Computed values

Si: silicon with 2 B, 1 F and 1 H added, and 1 Si removed, in charge state −1, structure 9a4e2a; PBEsol; energy from the start: -0.15 eV